Relaxed structures from a DFT study of a free-standing 0.49 nm thick (100) film of PtAl2 (Fm-3m); 3 atomic layers, both faces Al-terminated

They can include metastable forms, forms that only their symmetry keeps from distorting, and reference structures, such as a clean host or a free molecule. Many lattices were held, and may come from another functional.

A film (4 Al and 1 Pt atoms), relaxed in PBEsol:
5
Lattice="4.172 0 0 0 4.172 0 0 0 18" pbc="T T F"
Al 2.086 0 7.575
Al 0 2.086 7.575
Pt 0 0 9
Al 2.086 0 10.425
Al 0 2.086 10.425

A film (4 Al and 1 Pt atoms), relaxed in r2SCAN:
5
Lattice="4.172 0 0 0 4.172 0 0 0 18" pbc="T T F"
Al 2.086 0 7.579
Al 0 2.086 7.579
Pt 0 0 9
Al 2.086 0 10.421
Al 0 2.086 10.421
